crystal & symmetry & case & method & WF [eV] \\
\hline
Sr2Ni2Sn2N(010) slab & C2/m & 8.3 Å thick film & r²SCAN & 3.76 \\